Calculated properties

At the HSE06 level, H_i in the interfacial region of GeO2 on Ge(001) (interface 1, 6.3 Å deep in Ge, 2 bonded Ge neighbours when charged +1, 1 when charged -1) (remark: one site in one model; a metastable level; this method missed its lab check; includes rebonding) shows a vertical CTL (+1 → 0) referenced to the Ge VBM of 0.60 eV, an E_rel (q: +1 → 0, after the vertical transition) of 0.08 eV and a ΔQ (+1/0) of 7.8 amu^½ Å.